tetragonal Sr2CuO2Br2 in I4/mmm, tetragonal, neutral Br vacancy (V_Br), 35-atom simulation cell, with respect to the elemental phases; PBE+D3(BJ); formation energy E_f: 2.5 eV
monoclinic hafnium tin carbide (HfSnC2) in Cm, monoclinic; SCAN; computed bandgap energy: 2.1 eV